DFT results

We ran PBE+U on MnCs₂As₂O₇ (Cc, No. 9) and found that its total magnetic moment per atom is 0.0 μ_B/atom.
We ran MACE-MPA-0+D3(BJ) (machine-learned potential) on ordered GaTe₀.₂₅Se₀.₃₇₅S₀.₃₇₅ (P3m1, No. 156) and found that its E_form is -0.5 eV per atom.
When ReMo₂TiS₈ (Pmm2, No. 25) (under biaxial strain of +1% in the (010) plane, other dimensions fixed) is calculated with LDA, the D(E) averaged from about 0.4 eV below to about 0.4 eV above E_F is 0.450 states/eV per atom.
We ran WC on Y2InGaO6 (P-6m2) and found that its hole effective mass m_h* harmonically averaged over directions is 1.148 m_e.